DFT results

crystal & case & method & result \\
\hline
third transition state in the aqueous cleavage of the Si-N bond of SiF3-NHSiH3 (a cluster model of silicon nitride) by NH2OH (by its O) & 3 further explicit waters, etchant at 1 mol/L, associative path; at this point: Si-O forms & ωB97M-V/SMD//B3LYP-D4 & Si-N Wiberg bond order (bond to the leaving group) 0.72; intrinsic atomic orbital charge on the central Si 1.92 e; intrinsic atomic orbital charge on the leaving N -1.19 e; Si-O Wiberg bond order (forming bond) 0.16 \\
third transition state in the aqueous cleavage of the Si-N bond of Si(NHSiH3)2F-NHSiH3 (a cluster model of silicon nitride) by water & 3 further explicit waters, in pure water, associative path; at this point: Si-N breaks & ωB97M-V/SMD//B3LYP-D4 & Si-N Wiberg bond order (bond to the leaving group) 0.19; intrinsic atomic orbital charge on the central Si 1.83 e; intrinsic atomic orbital charge on the leaving N -0.98 e \\
third saddle point on the path by which water, aided by NH$_3$, cleaves the Si–N bond of the silicon nitride model compound Si(NHSiH$_3$)$_3$-NH$_2$ in aqueous solution & 3 further explicit waters, etchant at 1 mol/L, associative path; at this point: Si-N breaks & ωB97M-V/SMD//B3LYP-D4 & Si-N Wiberg bond order (bond to the leaving group) 0.20; intrinsic atomic orbital charge on the central Si 1.73 e; intrinsic atomic orbital charge on the leaving N -0.80 e \\
intermediate in the aqueous cleavage of the Si-N bond of Si(OH)3-NH2 (a cluster model of silicon nitride) by two HF & 3 further explicit waters, etchant at 1 mol/L, its parts already together, associative path; at this point: adduct & ωB97M-V/SMD//B3LYP-D4 & Si-N Wiberg bond order (bond to the leaving group) 0.44; intrinsic atomic orbital charge on the central Si 1.92 e; intrinsic atomic orbital charge on the leaving N -0.77 e; Si-F Wiberg bond order (new bond) 0.52 \\
first transition state (TS1) of aqueous Si–N bond cleavage by H2O, assisted by H$_3$PO$_4$, in the Si(NH$_2$)$_3$-NHSi(NH$_2$)$_3$ cluster model of silicon nitride & 3 further explicit waters, etchant at 1 mol/L, associative path; at this point: Si-O forms & ωB97M-V/SMD//B3LYP-D4 & Si-N Wiberg bond order (bond to the leaving group) 0.75; intrinsic atomic orbital charge on the central Si 1.73 e; intrinsic atomic orbital charge on the leaving N -1.20 e; Si-O Wiberg bond order (forming bond) 0.19 \\
second intermediate in the aqueous cleavage of the Si-N bond of Si(NHSiH3)(OH)2-NHSiH3 (a cluster model of silicon nitride) by F⁻ & 3 further explicit waters, etchant at 1 mol/L, associative path; at this point: adduct & ωB97M-V/SMD//B3LYP-D4 & Si-N Wiberg bond order (bond to the leaving group) 0.40; intrinsic atomic orbital charge on the central Si 1.84 e; intrinsic atomic orbital charge on the leaving N -0.95 e; Si-F Wiberg bond order (new bond) 0.47 \\
first transition state in the aqueous cleavage of the Si-N bond of Si(NH2)2F-NHSiH3 (a cluster model of silicon nitride) by water (helped by H2PO4⁻) & 3 further explicit waters, etchant at 1 mol/L, associative path; at this point: Si-O forms & ωB97M-V/SMD//B3LYP-D4 & Si-N Wiberg bond order (bond to the leaving group) 0.79; intrinsic atomic orbital charge on the central Si 1.86 e; intrinsic atomic orbital charge on the leaving N -1.20 e; Si-O Wiberg bond order (forming bond) 0.10 \\
the second intermediate in the aqueous cleavage of the Si-N bond of Si(NH2)3-N(SiH3)2 (a cluster model of silicon nitride) by NH3 & 3 further explicit waters, etchant at 1 mol/L, associative path; at this point: adduct & ωB97M-V/SMD//B3LYP-D4 & Si-N Wiberg bond order (bond to the leaving group) 0.57; intrinsic atomic orbital charge on the central Si 1.67 e; intrinsic atomic orbital charge on the leaving N -1.31 e; Si-O Wiberg bond order (new bond) 0.56 \\
1st TS of Si-N scission in SiCN wet etching (etchant HF, water solvent, cluster model Si(CH$_3$)$_2$(NH$_2$)-NHSiH$_3$) & 3 further explicit waters, etchant at 1 mol/L, associative path; at this point: Si-F forms & ωB97M-V/SMD//B3LYP-D4 & Si-N Wiberg bond order (bond to the leaving group) 0.83; intrinsic atomic orbital charge on the central Si 1.59 e; intrinsic atomic orbital charge on the leaving N -1.17 e; Si-F Wiberg bond order (forming bond) 0.12 \\
first intermediate in the aqueous cleavage of the Si-N bond of Si(NHSiH3)(NH2)2-NHSiH3 (a cluster model of silicon nitride) by HF with H3O⁺ & 3 further explicit waters, etchant at 1 mol/L, its parts already together, associative path; at this point: adduct & ωB97M-V/SMD//B3LYP-D4 & Si-N Wiberg bond order (bond to the leaving group) 0.81; intrinsic atomic orbital charge on the central Si 1.78 e; intrinsic atomic orbital charge on the leaving N -1.17 e; Si-F Wiberg bond order (new bond) 0.47 \\
first intermediate in the aqueous cleavage of the Si-N bond of Si(OH)3-NHSiH3 (a cluster model of silicon nitride) by HO2⁻ (keeping its O-O bond) & 3 further explicit waters, etchant at 1 mol/L, associative path; at this point: adduct & ωB97M-V/SMD//B3LYP-D4 & Si-N Wiberg bond order (bond to the leaving group) 0.72; intrinsic atomic orbital charge on the central Si 1.82 e; intrinsic atomic orbital charge on the leaving N -1.19 e \\
the third transition state in the aqueous cleavage of the Si-N bond of Si(NHSiH3)(OH)2-NHSiH3 (a cluster model of silicon nitride) by acid hydrolysis with H3O⁺ & 3 further explicit waters, etchant at 1 mol/L, associative path; at this point: H transfer & ωB97M-V/SMD//B3LYP-D4 & Si-N Wiberg bond order (bond to the leaving group) 0.62; intrinsic atomic orbital charge on the central Si 1.81 e; intrinsic atomic orbital charge on the leaving N -1.07 e \\
second transition state in the aqueous cleavage of the Si-N bond of Si(NH2)2(OH)-N(SiH3)2 (a cluster model of silicon nitride) by acid hydrolysis with H3O⁺ & 3 further explicit waters, etchant at 1 mol/L, associative path; at this point: 3 H transfers & ωB97M-V/SMD//B3LYP-D4 & Si-N Wiberg bond order (bond to the leaving group) 0.69; intrinsic atomic orbital charge on the central Si 1.75 e; intrinsic atomic orbital charge on the leaving N -1.33 e \\
sixth transition state in the aqueous cleavage of the Si-N bond of Si(NH2)2F-NHSiH3 (a cluster model of silicon nitride) by H3PO4 & 2 further explicit waters, etchant at 1 mol/L, associative path; at this point: Si-N breaks & ωB97M-V/SMD//B3LYP-D4 & Si-N Wiberg bond order (bond to the leaving group) 0.04; intrinsic atomic orbital charge on the central Si 1.91 e; intrinsic atomic orbital charge on the leaving N -1.03 e \\
the second transition state in the aqueous cleavage of the Si-N bond of SiF3-N(SiH3)2 (a cluster model of silicon nitride) by water & 3 further explicit waters, in pure water, associative path; at this point: H transfer & ωB97M-V/SMD//B3LYP-D4 & Si-N Wiberg bond order (bond to the leaving group) 0.59; intrinsic atomic orbital charge on the central Si 1.97 e; intrinsic atomic orbital charge on the leaving N -1.22 e \\
the third transition state in the aqueous cleavage of the Si-N bond of Si(NH2)2(OH)-NHSiH3 (a cluster model of silicon nitride) by two HF & 3 further explicit waters, etchant at 1 mol/L, its parts already together, associative path; at this point: Si-F forms & ωB97M-V/SMD//B3LYP-D4 & Si-N Wiberg bond order (bond to the leaving group) 0.78; intrinsic atomic orbital charge on the central Si 1.85 e; intrinsic atomic orbital charge on the leaving N -1.19 e; Si-F Wiberg bond order (forming bond) 0.07 \\
sixth transition state in the aqueous cleavage of the Si-N bond of Si(NH2)F2-NH2 (a cluster model of silicon nitride) by F⁻ & 3 further explicit waters, etchant at 1 mol/L, associative path; at this point: H transfer & ωB97M-V/SMD//B3LYP-D4 & Si-N Wiberg bond order (bond to the leaving group) 0.41; intrinsic atomic orbital charge on the central Si 1.91 e; intrinsic atomic orbital charge on the leaving N -0.77 e \\
the second transition state in the aqueous cleavage of the Si-N bond of Si(NH2)3-NHSi(OH)3 (a cluster model of silicon nitride) by HF with H3O⁺ & 3 further explicit waters, etchant at 1 mol/L, its parts already together, associative path; at this point: Si-O forms & ωB97M-V/SMD//B3LYP-D4 & Si-N Wiberg bond order (bond to the leaving group) 0.69; intrinsic atomic orbital charge on the central Si 1.79 e; intrinsic atomic orbital charge on the leaving N -1.21 e; Si-O Wiberg bond order (forming bond) 0.14 \\
the third intermediate in the aqueous cleavage of the Si-N bond of Si(NH2)F2-NH2 (a cluster model of silicon nitride) by HF with H3O⁺ & 3 further explicit waters, etchant at 1 mol/L, its parts already together, associative path; at this point: adduct & ωB97M-V/SMD//B3LYP-D4 & Si-N Wiberg bond order (bond to the leaving group) 0.53; intrinsic atomic orbital charge on the central Si 2.03 e; intrinsic atomic orbital charge on the leaving N -0.78 e \\
third intermediate in the aqueous cleavage of the Si-N bond of Si(NH2)2(OH)-NHSiH3 (a cluster model of silicon nitride) by water (helped by HF) & 3 further explicit waters, etchant at 1 mol/L, associative path; at this point: adduct & ωB97M-V/SMD//B3LYP-D4 & Si-N Wiberg bond order (bond to the leaving group) 0.41; intrinsic atomic orbital charge on the central Si 1.79 e; intrinsic atomic orbital charge on the leaving N -0.94 e \\
third transition state of H3PO4-aided water attack on the silicon nitride model cluster Si(NH2)3-NHSi(OH)3 in aqueous solution (Si–N cleavage pathway) & 3 further explicit waters, etchant at 1 mol/L, associative path; at this point: 2 H transfers & ωB97M-V/SMD//B3LYP-D4 & Si-N Wiberg bond order (bond to the leaving group) 0.83; intrinsic atomic orbital charge on the central Si 1.76 e; intrinsic atomic orbital charge on the leaving N -1.20 e \\
fifth intermediate in the aqueous cleavage of the Si-N bond of Si(NH2)2(OH)-NHSiH3 (a cluster model of silicon nitride) by HF & 3 further explicit waters, etchant at 1 mol/L, associative path; at this point: adduct & ωB97M-V/SMD//B3LYP-D4 & Si-N Wiberg bond order (bond to the leaving group) 0.45; intrinsic atomic orbital charge on the central Si 1.81 e; intrinsic atomic orbital charge on the leaving N -0.96 e; Si-F Wiberg bond order (new bond) 0.47 \\
the second intermediate in the aqueous cleavage of the Si-N bond of Si(NH2)F2-NHSiH3 (a cluster model of silicon nitride) by H3PO4 & 3 further explicit waters, etchant at 1 mol/L, associative path; at this point: adduct & ωB97M-V/SMD//B3LYP-D4 & Si-N Wiberg bond order (bond to the leaving group) 0.63; intrinsic atomic orbital charge on the central Si 1.85 e; intrinsic atomic orbital charge on the leaving N -1.14 e \\
third intermediate in the aqueous cleavage of the Si-N bond of Si(NH2)3-NHSi(CH3)3 (a cluster model of SiCN) by acid hydrolysis with H3O⁺ & 3 further explicit waters, etchant at 1 mol/L, associative path; at this point: adduct & ωB97M-V/SMD//B3LYP-D4 & Si-N Wiberg bond order (bond to the leaving group) 0.70; intrinsic atomic orbital charge on the central Si 1.74 e; intrinsic atomic orbital charge on the leaving N -1.16 e; Si-O Wiberg bond order (new bond) 0.75 \\